Calculated properties

1. Na$_{2}$SnBi (#123): r2SCAN+rVV10 shear modulus 19 GPa, E 47 GPa
2. Li5Pd4Pt (P-6m2): DFT-r2SCAN shear modulus 39 GPa, E 104 GPa
3. Tl$_{3}$InSe$_{4}$ (#121): r2SCAN+rVV10 shear modulus 16 GPa, E 40 GPa
4. YC7 (C2/m): DFT-r2SCAN shear modulus 91 GPa, E 224 GPa
5. ZnSc$_{15}$N$_{16}$ (#229): DFT-r2SCAN shear modulus 146 GPa, E 356 GPa
6. W$_{2}$MoO$_{7}$F$_{2}$ (#12): DFT-PBEsol shear modulus 93 GPa, E 239 GPa
7. A15 Mo$_{3}$Ir: DFT-PBEsol shear modulus 120 GPa, E 319 GPa
8. CdGa$_{2}$SiP$_{4}$ (#111): DFT-r2SCAN shear modulus 47 GPa, E 119 GPa